First-principles data

Task: estimate the r2SCAN meta-GGA result for AlBe₃Ta₂ [P6₃/mmc].
Answer: colour CIELAB (L*) 77, colour CIELAB (a*) 2, colour CIELAB (b*) -1 and colour CIELAB (C*) 2